Computed values

HSE06 hybrid DFT predicts that the O 1s XPS peak of monoclinic CaMoO4 (space group C2/m, No. 12) has a core-level binding energy referenced to the VBM of 526.61 eV. r2SCAN meta-GGA gives the O 1s XPS peak of gurimite (Ba3V2O8) (reference: IrO2, in space group 136) a core-level binding energy referenced to the VBM of 527.63 eV, a chemical shift of the core level of -2.37 eV, an initial-state core-level shift of -3.73 eV and a screening correction to the initial-state core-level shift of 1.36 eV.